Computed values

[r²SCAN+D3(BJ)] trigonal Pt2ZrSe4Te2 (space group P3m1, trigonal), Zr_Pt (q = 0) (next to 3 Se and 3 Te), 36-atom cell: density of states within about 0.4 eV of the Fermi level = 0.202 states/eV per atom
[AM05] monoclinic Cs2GeSe3 (space group C2/m, monoclinic), I_Se (site 1 of 3), 1 in 18: theoretical widest gap near the Fermi level = 1.149 eV, theoretical gap between filled and empty levels = 0.096 eV
[PBEsol] cubic BiCu6PS8 (space group F-43m, cubic): density of states within about 0.4 eV of the Fermi level = 0.393 states/eV per atom, energy of mixing from Cu3BiS4 and Cu3PS4 in the P-43m structure = 42.42 meV/atom
[r²SCAN] TiTa2Fe3 (space group P4/mmm), neutral Ti vacancy, 24-atom cell (remark: doubtful): mean outward shift of the defect site's first shell of neighbours = -0.042 Å, largest shift of a host atom = 0.044 Å
[AM05] tetragonal Cu3Ta (space group P4/mmm, tetragonal): density of states within about 0.4 eV of the Fermi level = 0.601 states/eV per atom
[r²SCAN+D3(BJ)] monoclinic TiCu2Te3 (space group P21/m, monoclinic): lattice constant a = 7.498 Å, lattice constant b = 3.844 Å, lattice constant c = 10.34 Å, density = 6.436 g/cm³, mean distance to the nearest neighbour = 2.589 Å, β of the conventional cell = 105.0 °
[r²SCAN] monoclinic ordered Mg0.875Zn0.125O (space group Cm, monoclinic): lattice constant a = 21.06 Å, lattice constant b = 3.280 Å, lattice constant c = 5.673 Å
[optB88-vdW] TiNbGaC (space group P-6m2), neutral Ti-on-Nb antisite, 32-atom cell: density of states within about 0.4 eV of the Fermi level = 0.341 states/eV per atom